Simulation summary

When TiCu2F6 (space group No. 162) is calculated with WC, the calculated band gap is 1.01 eV.
We ran HSEsol on the (100) surface of Ag8In (space group I4/mmm) (8.7 Å film) and found that its work function is 4.24 eV.
When Zn substituting for As (next to 6 Zr) in HfZrSbAs (space group P-3m1) (1 in 8) is calculated with r2SCAN, the lattice constant a is 3.913 Å, the lattice constant c is 13.30 Å, the mean distance from the doped site to its 6 nearest neighbours is 2.696 Å and the change in volume per atom is 0.073 %.
We ran r2SCAN on a neutral F vacancy defect (VF) in LiF2H (space group No. 194) (32 atoms per supercell) and found that its net spin moment of the cell is 1 μB and its largest spin moment on one atom is 0.321 μB.